Crystal & Symmetry & Functional & Result \\
\hline
BaMnH$_{2}$Cl$_{8}$ & No. 12 & r2SCAN+U+rVV10 & number of 5p electrons per barium atom in filled states 6.0; Ba 5p-band center vs. VBM (occupied states) -11.57 eV; number of 3d electrons per manganese atom in filled states 5.0; Mn 3d-band center vs. VBM (occupied states) -4.05 eV; number of 1s electrons per hydrogen atom in filled states 0.5; H 1s-band center vs. VBM (occupied states) -5.70 eV \\
MnSnF$_{6}$ & No. 148 & r2SCAN+U & number of 2p electrons per fluorine atom in filled states 5.7; F 2p-band center vs. VBM (occupied states) -4.22 eV \\
C$_{13}$H$_{17}$NO$_{4}$ & No. 2 & r2SCAN+rVV10 & number of 2p electrons per carbon atom in filled states 2.8; C 2p-band center vs. VBM (occupied states) -4.44 eV; number of 1s electrons per hydrogen atom in filled states 0.7; H 1s-band center vs. VBM (occupied states) -5.30 eV; number of 2p electrons per oxygen atom in filled states 4.6; O 2p-band center vs. VBM (occupied states) -3.96 eV \\
Pd$_{6}$Cu$_{5}$Ge & No. 71 & r2SCAN meta-GGA & number of 4d electrons per palladium atom in filled states 9.4; band center ε_4d − E$_{F}$ of occupied Pd states -3.18 eV; number of 3d electrons per copper atom in filled states 9.8; band center ε_3d − E$_{F}$ of occupied Cu states -2.27 eV; number of 4s electrons per germanium atom in filled states 1.4; band center ε_4s − E$_{F}$ of occupied Ge states -9.66 eV \\